According to LDA, K2SeSO8 (P1) (remark: doubtful: it includes the strain energy of another functional's geometry) has an energy of mixing from KSO4 and KSeO4 in the P-1 structure of 2.901 meV/atom.